DFT results

PBEsol gives FeCo5Al3Si3 [Imm2] a volume of 10.7 Å^3/atom. optB86b-vdW gives MgY3N [Pm-3m] (-1.5% biaxial strain in the (001) plane) a volume of 22.3 Å^3/atom. HISS predicts that Cr3Pd2 [Fmmm] has a volume of 12.7 Å^3/atom. SevenNet-0 (machine-learned potential) predicts that Na$_{3}$VS$_{2}$Se$_{2}$ [Cmm2] has a volume of 41.9 Å^3/atom. HSE06 predicts that LaAuS$_{2}$ [Pmma] has a volume of 25.4 Å^3/atom. HSE06 predicts that TiBiSe$_{2}$ [P$\bar{6}$m2] has a volume of 24.4 Å^3/atom. rev-vdW-DF2 predicts that HfSSe [P3m1] has a volume of 23.2 Å^3/atom. LDA gives La2NiCu [Amm2] a volume of 21.9 Å^3/atom.